First-principles data

With LAK on r2SCAN geometries, we obtain for an In atom (bonded to 5 O; 3.82 Å from the defect) at an O vacancy (charge +2; the missing O was bonded to 2 In and 1 Ga; nearest metals In at 2.4 Å, In at 2.5 Å, Ga at 2.9 Å, Ga at 3.0 Å and Zn at 3.1 Å) in low-density a-InGaZnO4 model with ρ = 5.53 g·cm⁻³ (remark: such values missed their lab check, which had only other elements; a learned potential made the glass; the sign means little, as η is near 1) a nuclear quadrupole interaction constant C_Q(¹¹⁵In) of -185 MHz.
Calculations on B on Si's site next to Sn on Si's site in α-quartz SiO2 (P3221) (charge -1, atom: B with 4 O at 1.46 to 1.48 Å, part of the defect) with r2SCAN meta-GGA yield a ground-state partial charge on boron from Bader analysis of 2.41 e.
Calculations on hafnium dioxide (P21/c) (baddeleyite structure, axes a < b < c, β = 100°, in biaxial tension in (010), equal strains in the plane, free along its normal) with GGA-PBEsol (remark: not checked against measurements; in r2SCAN an instability sets in before the peak) yield a theoretical biaxial strength at the first true-stress peak of 15.9 GPa and a nominal equibiaxial strain at the stress maximum of 6.6 %.
With RPBE, we obtain for Y on a lattice site in hcp ruthenium metal (P63/mmc) (remark: the same calculation in PBEsol missed its lab check) an Ω_rel of 10.4 Å³, a rate of change of formation energy with (001) in-plane biaxial tensile strain of -223 meV/% and a strain derivative of the defect formation energy under uniaxial tension along [100] of -83 meV/%.